ScCp3 adsorbed on α-cristobalite SiO2(101) with 4.9 single silanols per nm² (coverage 0.61 per nm², intact) was studied in r2SCAN+rVV10 (remark: partly dissociated, with a bond stretched by over 18%), where its shortest Sc(adsorbate)-O(surface) bond length equals 2.33 Å, its maximum change in Sc–C bond length upon adsorption equals 1.399 Å and its largest C-C bond length change, adsorbed minus free molecule equals 0.023 Å.